Within RPBE//rev-vdW-DF2, atomic Ir adsorbed on Ir(111) precovered with 5.8 CO per nm² (1.03 nm² cell) (remark: the same calculation in rev-vdW-DF2 missed its lab check on clean surfaces) is found to have a ΔEf (reference: Ir(s)) of 2.01 eV and a ΔE_ads relative to the clean surface (positive = weaker adsorption) of 0.30 eV.
Within HSE06 ΔSCF on r2SCAN+rVV10 geometries, a C atom (in C12H15HfO; bonded to 3 H and C; one of 2 alike) of the adsorbed product of the step O-Hf(MeCp)2(OMe)* + H2O + H2O → O-Hf(MeCp)2(OH)* + MeOH + H2O (earlier: Hf(MeCp)2Me(OMe) binds at O-H and loses Me as CH4) on (101) face of alpha-cristobalite SiO₂ carrying 4.9 hydroxyls per square nanometre as single silanols (coverage 0.61 per nm²) (remark: its lab check passed, but had no case like this; the product may have lower forms) is found to have a binding energy Eb of the carbon 1s level with respect to the vacuum level of the surface without adsorbates (calibrated to one measured line) of 290.73 eV.
Within ωB97M-V/SMD//B3LYP-D4, Si–O bond cleavage in Si(OH)F₂-OSiH₃ (a cluster model of SiO₂) by NH₃ in aqueous solution (3 further explicit waters, etchant at 1 mol/L, associative path) (remark: this method missed its lab check) is found to have an in vacuo electronic energy contribution to the free energy of activation at 25 °C of 58.1 kJ mol⁻¹, a continuum solvation term of the activation Gibbs energy ΔG‡ at 25 °C of 18.5 kJ mol⁻¹, a ZPE correction to the activation free energy at 25 °C of -8.9 kJ mol⁻¹, a thermal enthalpy contribution to the Gibbs free energy of activation at 25 °C of -6.3 kJ mol⁻¹ and a −TΔS‡ at 25 °C of 16.5 kJ mol⁻¹.
Within r2SCAN-D4//ωB97X-D3(BJ), the gas-phase reaction e + Mg(SiH₃)Cl → SiH₃⁺ + MgCl + 2e (remark: not checked against measurements) is found to have a thermochemical threshold at 0 K of 10.66 eV.
wz-AlN with a cation-site Y concentration of 16.7% ((0001) film at -1% biaxial strain, one quasi-random Al40Y8N48 cell, uniform polarization reversal through the layered hexagonal structure) was studied in r2SCAN+rVV10, where its spontaneous polarization Ps (half the switched charge along c) equals 125.6 μC/cm², its average relative displacement of anions and cations on polarization reversal equals 1.197 angstrom and its mean effective charge of an anion over its switching displacement equals -2.96 e.
Within DD-RSH-CAM, Si-site Ga in ordered Ge₀.₂₅Si₀.₇₅ (space group P4̄m2, No. 115) (an ordered alloy, on the 2g site with 2 Si + 2 Ge neighbours at a mean 2.38 Å) (remark: this method missed its lab check) is found to have a highest thermodynamically stable charge state of 0.00 e and a lowest charge state that is stable of -1 e.
Within r2SCAN+rVV10, non-defect Hf-O bond near the interface of a-InGa₃Zn₂O₈ covered by a-HfO₂ (3.0 Å into the amorphous HfO2 from interface 1, total charge 0, reaction: Hf-O + H2 → Hf-H + H-O) (remark: one path at one site in one model; the products have a lower arrangement; not checked against measurements) is found to have a reverse activation energy of 0.26 eV.
Trimethylaluminium adsorbed on a full inhibitor layer of (dimethylamino)trimethylsilane (bound by SiMe3(NMe2) + H* → SiC3H9* + C2H7N; 2.7 per nm²) on amorphous Al₂O₃ with 7.2 OH per 100 Å² of surface (1.11 nm² cell) was studied in HSE06-D3(BJ)//r2SCAN+rVV10 (remark: not checked against measurements; one patch of a glass that a learned potential made; the slab has a lower form), where its adsorption energy for molecular (undissociated) adsorption, negative if favourable equals -0.85 eV.
The reaction Si3H8(g) + H* → SiH3* + Si2H6(g) (exchange with a surface group; the molecule's Si atom gives one of its own H atoms to the leaving group, and takes the surface's) at a surface Ge atom next to Ge on H-covered Si(001)-2×1 (2.36 nm² cell) was studied in rev-vdW-DF2//r2SCAN+rVV10 (remark: not checked against measurements), where its activation energy with respect to the adsorbed reactant equals 1.74 eV, its relative energy of the transition state (zero = separated reactants) equals 1.30 eV, its ΔE‡_rev (adsorbed products) equals 1.92 eV and its overall kinetic barrier for reaction and desorption (largest cumulative climb between any state and a later one) equals 1.74 eV.
An O atom (bonded to 2 In, 1 Ga and 1 Zn; 3.04 Å from the defect) at an O vacancy holding two H (charge 0; as two H on metals; the missing O was bonded to 2 Ga and 1 Zn; nearest metals Ga at 1.7 Å, Ga at 1.9 Å, Zn at 2.0 Å, Zn at 3.8 Å and In at 3.9 Å) in non-crystalline InGaZnO₄ was studied in r2SCAN meta-GGA (remark: not checked against measurements; a learned potential made the glass; with the core hole its sign may differ), where its initial-state O 1s binding energy relative to the average for oxygen in the defect-free film equals 0.35 eV and its O 1s BE shift (initial state only, same atom, defective minus pristine) equals 0.11 eV.
Within rev-vdW-DF2//r2SCAN+rVV10, MoCl5 adsorbed on a full inhibitor layer of acetic acid (bound by AcOH → C2H3O2* + ½ H2; 7.6 per nm²), less one molecule per cell, on clean Ru(0001) surface (1.57 nm² cell) (remark: not checked against measurements; the adsorbed precursor is ionized, so this holds only at about one per cell) is found to have an adsorption energy for molecular (undissociated) adsorption, negative if favourable of -1.49 eV.
Ge substituting for P in free-standing puckered monolayer black phosphorus was studied in r2SCAN+rVV10+SOC (remark: such values missed their lab check), where its (−/0) acceptor level above the valence band equals 0.58 eV, its (−/0) acceptor level below the conduction band equals 0.45 eV and its Fermi-level position of the 0/-1 charge-state transition, with the vacuum level as zero equals -4.61 eV.
Within LAK on r2SCAN geometries, a Ga atom (bonded to 4 O; 3.52 Å from the defect) at an O vacancy holding one H (charge +1; as H on metal; the missing O was bonded to 3 Ga; nearest metals Ga at 1.8 Å, Ga at 2.0 Å, Ga at 2.9 Å, Ga at 3.0 Å and Ga at 3.4 Å) in non-crystalline Ga₂O₃ (remark: such values missed their lab check; a learned potential made the glass) is found to have a gallium-71 quadrupolar coupling C_Q of -12.8 MHz.
the gas-phase ligand exchange Nb((CH3)3CN)(N(CH3)2)3 + AlH3 → NbH((CH3)3CN)(N(CH3)2)2 + AlH2(N(CH3)2) was studied in transition-state theory with Eckart tunneling on r2SCAN-D4//ωB97X-D3(BJ) (remark: not checked against measurements; in ωB97M-V at 300 °C it's limited by collisions, so only an upper bound; overstated, as the saddle lies below the reactants; the pair may be trapped as a complex), where its log10 k at 100 °C (high-pressure limit, k in cm³ molecule⁻¹ s⁻¹) equals -9.4, its log10 k at 200 °C (high-pressure limit, k in cm³ molecule⁻¹ s⁻¹) equals -9.3, its log10 k at 300 °C (high-pressure limit, k in cm³ molecule⁻¹ s⁻¹) equals -9.3 and its log10 k at 400 °C (high-pressure limit, k in cm³ molecule⁻¹ s⁻¹) equals -9.2.
O in the symmetric tilt Σ3(111)/[11̄0] GB of fcc Cu (one solute atom per 0.66 nm²) was studied in r2SCAN meta-GGA (remark: this method missed its lab check), where its E_seg at the most stable segregation site, relative to an interstitial site in bulk Cu (negative if bound) equals -0.09 eV.
The band of the O-H stretch of OH bonded to Hf (one mode per cell) at the reacting site before the step O-H* + HfCl4 → O-HfCl3* + HCl on hydroxylated monoclinic HfO₂(1̄11) with terminal and bridging OH densities of 2.3 and 2.3 nm⁻² respectively (1.3 nm² cell) was studied in DFT (PBEsol) (remark: not checked against measurements; rough, from few k-points), where its in-plane infrared intensity Ix + Iy per cell equals 9.8 km/mol.
Within r2SCAN+rVV10, cubic TaN(100) + 5.2 Cl/nm² (adsorbed on the bare surface) (0.77 nm² cell) (remark: r2SCAN+rVV10's magnetism here may be an artefact; the starting surface has a lower form) is found to have a ⟨q_Bader⟩ before modification, surface Ta sites taking up 1 added Cl of 1.90 e, a post-modification mean Bader charge of surface Ta bound to 1 added Cl of 2.23 e, a mean Ta–N back-bond length before modification, for back bonds that stay intact, surface Ta bonded to 1 of the added Cl of 2.189 angstrom and a mean Ta–N back-bond length after modification, intact back bonds of surface Ta bonded to 1 added Cl of 2.204 angstrom.
Within r2SCAN-D4/SMD//B3LYP-D4, the aqueous cleavage of the Ge-Si bond of Ge(SiH3)(OH)2-SiH3 (a cluster model of SiGe) by HF with H3O⁺ (3 further explicit waters, etchant at 1 mol/L, its parts already together, associative path) (remark: this method missed its lab check; the change with temperature is unreliable; ωB97M-V's barriers for Ge and SiGe are far above those from measured etch rates) is found to have a log10 of the Eyring rate constant per bond (s⁻¹) at 80 °C and 1 M preassociated etchant of -12.0.
Within r2SCAN+rVV10, polar orthorhombic (Pca21) HfO2 with Sr on 9.38% of the cation sites and compensating vacancies on 4.69% of the O sites (stress-free, one quasi-random Hf29Sr3O61 cell, single domain, axis 1 the long one and 3 along the polarization as counted from fluorite) (remark: not checked against measurements; the polar phase is strongly distorted; functionals disagree widely) is found to have an e33 piezoelectric coefficient of -0.56 C/m2.
the gas-phase reaction CH2 → CH + H was studied in a collision-limit estimate on ωB97M-V//PBE0-D3(BJ) (remark: not checked against measurements), where its upper-bound log10 k(p→∞) at 200 °C, with k in s⁻¹ equals -30.5, its upper-bound log10 k(p→∞) at 300 °C, with k in s⁻¹ equals -22.4 and its upper-bound log10 k(p→∞) at 400 °C, with k in s⁻¹ equals -16.7.
Mo(CO)6 adsorbed on a full inhibitor layer of methanesulfonic acid (bound by MeSO3H + NH2* → CH3SO3* + NH3; 3.4 per nm²), less one molecule per cell, on a-Si₃N₄ slab terminated by NH₂ (4.3 nm⁻²) and NH (4.3 nm⁻²) (1.16 nm² cell) was studied in transition-state theory on r2SCAN+rVV10 (remark: not checked against measurements; one patch of a glass that a learned potential made; the slab has a lower form; with estimated vibrations), where its Arrhenius activation energy for molecular desorption (250 °C) equals 0.58 eV, its log10 of the prefactor of molecular desorption in s⁻¹ at 250 °C equals 16.4, its 150 °C rate constant for desorption as the intact molecule, as log10(k/s⁻¹) equals 9.5, its 250 °C rate constant for desorption as the intact molecule, as log10(k/s⁻¹) equals 10.8 and its 350 °C rate constant for desorption as the intact molecule, as log10(k/s⁻¹) equals 11.7.
Within LAK on r2SCAN geometries, a Zn atom (bonded to 4 O; 2.37 Å from the defect) at an O vacancy holding two H (charge +2; as one H on metal and a hydroxyl; the missing O was bonded to 3 In and 1 Zn; nearest metals Zn at 1.8 Å, In at 2.1 Å, In at 2.4 Å, In at 2.4 Å and Ga at 3.8 Å) in In-Ga-Zn oxide (amorphous, 2:1:1 metal atomic ratio) (remark: such values missed their lab check; a learned potential made the glass) is found to have a zinc-67 quadrupolar coupling C_Q of -18.8 MHz.
Si (Fd-3m) doped with 0.463 at.% substitutional C (2.3×10²⁰ cm⁻³) (periodic array of neutral dopants, at the undoped r2SCAN lattice, no spin-orbit coupling) was studied in r2SCAN meta-GGA (remark: not checked against measurements), where its calculated undoped host band gap equals 0.779 eV and its calculated occupied–unoccupied gap of the doped cell on the sampled k-grid equals 0.774 eV.
Within HSE06-D3(BJ)//r2SCAN+rVV10, the reaction SiHCl* → SiCl* + H* (decomposition of an adsorbed fragment; the group's H moves to a surface Si atom that is bonded to its site) bridging neighbouring atoms of two dimers in one row (Si and Si) on otherwise bare Si(001)-(2×1) (2.36 nm² cell) (remark: not checked against measurements) is found to have a reaction energy for forming the product at the most favorable site found of -0.38 eV.